First-principles data

CaMgMo₂O₈ (space group P422) / r2SCAN (remark: doubtful: the cell and its end members may not have kept one structure) / mixing energy relative to CaMoO₄ and MgMoO₄ in the P4/nbm structure 21.93 meV per atom